Calculated properties

An I atom (bonded to Hf, and to Ti of the surface; one of 3 alike) of intact adsorbed HfI4 on anatase TiO2(001) hydroxylated to 4.7 terminal OH groups/nm² (coverage 0.78 per nm²) was studied in r2SCAN+rVV10 (remark: the real surface's full reconstruction is left out), where its bond length I-Hf equals 2.92 Å, its bond length I-Ti (to the surface) equals 3.07 Å and its height above the adsorbate-free surface's top heavy atom equals 1.2 Å.